[PBEsol] MgAg₂ (space group #15): mean Ag-site bond distance (CN = 10) = 2.868 Å